Calculated properties

When diffusion of the pair of substitutional Si and a vacancy on Ni sites along the coincidence interface of NiAl(110) with Si-terminated 3C-SiC(111) (coincidence-site match of 10:14 surface cells, θ = 10.9°, SiC strain 1.4%, -0.6%) is calculated with r²SCAN (remark: this method missed its lab check; an idealized interface; the defect's lowest form includes an antisite, and might come apart), the segregation energy relative to the same defect in bulk NiAl (negative = favourable) is -1.14 eV.